First-principles data

r2SCAN with HSE06's shift predicts that amorphous Si20.2Y7.5Mg7.1Al4.7O49.6N10.9 (remark: a learned potential made the glass) has a theoretical band gap energy by the Tauc method of 5.13 eV and a real part of the refractive index at 633 nm of 1.746.
a learned potential predicts that amorphous gallium-germanium-arsenic-selenium (6 at.% Ga, 6 at.% Ge, 24 at.% As and 64 at.% Se) has a dens. of 4.242 g/cm^3, a number density n of 33.15 atoms/nm³ and a mean coordination number ⟨r⟩ of 2.51.
r2SCAN with HSE06's shift gives amorphous Ta21.4Sc4.6Zr4.6O69.5 (remark: a learned potential made the glass) a theoretical band gap energy by the Tauc method of 4.77 eV and a real part of the refractive index at 633 nm of 2.132.
r2SCAN+rVV10 gives amorphous Si17.6Al10.9Zr6.7O64.9 (remark: a learned potential made the glass) a dens. of 3.107 g/cm^3, an elastic modulus of 91.6 GPa, a mean coordination of the cations of 4.45, a bond length (mean) of 1.797 Å and an E_form of -3.14 eV per atom.
r2SCAN+D3 gives amorphous arsenic-antimony-tellurium-selenium (27 at.% As, 6 at.% Sb, 54.9 at.% Te and 12.1 at.% Se) (remark: a learned potential made the glass) an E_form of 0.0665 eV per atom.
r2SCAN with HSE06's shift gives amorphous Hf17.3Ti13.5Mg3.8O65.4 (remark: a learned potential made the glass) a theoretical band gap energy by the Tauc method of 4.26 eV and a real part of the refractive index at 633 nm of 2.166.
r2SCAN+rVV10 gives amorphous B50Si50 oxide (remark: a learned potential made the glass) a dens. of 2.016 g/cm^3, an elastic modulus of 35.5 GPa, a mean coordination of the cations of 3.50, a bond length (mean) of 1.511 Å and an E_form of -2.74 eV per atom.
r2SCAN predicts that amorphous Ge29As25Se46 (remark: a learned potential made the glass) has a zero-frequency dielectric constant of 11.9.
r2SCAN with HSE06's shift gives amorphous germanium-arsenic-selenium (15 at.% Ge, 35 at.% As and 50 at.% Se) (remark: a learned potential made the glass; this method failed a lab check: Tauc gap, between like materials) a theoretical band gap energy by the Tauc method of 1.40 eV.
HSE06 gives amorphous Si16.5Al11Y9.2O63.3 (remark: a learned potential made the glass) a theoretical bandgap energy with band tails included of 5.80 eV.
r2SCAN gives amorphous Ta26.3Sc3.2O70.5 (remark: a learned potential made the glass) a zero-frequency dielectric constant of 18.5.
r2SCAN+rVV10 predicts that amorphous Sn18.3Zn16.7In4.8O60.3 (remark: a learned potential made the glass) has a dens. of 6.266 g/cm^3, an elastic modulus of 115 GPa, a mean coordination of the cations of 5.20, a bond length (mean) of 2.054 Å and an E_form of -1.70 eV per atom.
HSE06 gives amorphous Al38Y35La18Si9 oxide (remark: a learned potential made the glass) a theoretical bandgap energy with band tails included of 5.22 eV.
r2SCAN+rVV10 predicts that amorphous Si-N-C (39 at.% N and 15 at.% C, balance Si, 2.568 g/cc) (remark: a learned potential made the glass) has an elastic modulus of 217 GPa, a bond length (mean) of 1.833 Å, an E_form of -0.584 eV per atom and a calculated pressure of -11 GPa.
r2SCAN with HSE06's shift gives amorphous Hf26.5Mg10.3O63.2 (remark: a learned potential made the glass) a theoretical band gap energy by the Tauc method of 5.62 eV and a real part of the refractive index at 633 nm of 1.993.
r2SCAN gives amorphous Si27.8Mg8.3O63.9 (remark: a learned potential made the glass) a zero-frequency dielectric constant of 4.63.